Calculated properties

With TASK, we obtain for a near-interface O_i at the Al0.25Ga0.75N(0001)/Al2O3 interface (0.5 Å into the Al0.25Ga0.75N from interface 1, the Ga face, (0001), of Al0.25Ga0.75N against Al2O3, bonded to 1 Al + 3 Ga at charge +2, bonded to 1 Al + 2 Ga at charge -2) (remark: one site in one model; shallow levels aren't counted; includes a wider rearrangement of the stack; the defect moves or rebonds away from this site; its depth differs with its charge) a stable charge with the Fermi level at the VBM of Al0.25Ga0.75N of 2 e and a stable charge with the Fermi level at the CBM of Al0.25Ga0.75N of -2 e. With r2SCAN, we obtain for near-interface V_Al, SiO2 on the polar faces of Al0.25Ga0.75N (5.9 Å into the Al0.25Ga0.75N from interface 1, the metal face, (0001), of Al0.25Ga0.75N against SiO2, at a site bonded to 4 N) (remark: one site in one model; shallow levels aren't counted; the defect moves or rebonds away from this site; a broken-symmetry spin state) a stable charge with the Fermi level at the VBM of Al0.25Ga0.75N of 3 e and a stable charge with the Fermi level at the CBM of Al0.25Ga0.75N of -3 e. With r2SCAN, we obtain for near-interface V_N, Si3N4 on the polar faces of Al0.25Ga0.75N (5.9 Å into the Al0.25Ga0.75N from interface 2, the N face, (000-1), of Al0.25Ga0.75N against Si3N4, at a site bonded to 2 Al + 2 Ga) (remark: one site in one model; shallow levels aren't counted) a stable charge with the Fermi level at the VBM of Al0.25Ga0.75N of 1 e and a stable charge with the Fermi level at the CBM of Al0.25Ga0.75N of 0.00 e.